formula, symmetry, functional, result
Sn2P2Se6, P2_1/c, Boltzmann equation in r2SCAN+rVV10, ratio of coherence conductivity κ_c to total lattice thermal conductivity κ_L at 300 K (BTE with the r2SCAN functional) 33.43 %; highest-to-lowest directional ratio of lattice thermal conductivity κ_l at 300 K obtained by solving the BTE with r2SCAN force constants 1.46; lowest principal lattice thermal conductivity at 300 K from the phonon Boltzmann equation with r2SCAN force constants 0.40 W/(m·K); mean phonon Γ/ω at 300 K (r2SCAN BTE) 6.23 %; average lattice thermal conductivity at 300 K from the Boltzmann transport equation with r2SCAN 0.48 W/(m·K)
GaSrH5, Pnma, r2SCAN, net magnetic moment μ 0.00 μ_B/atom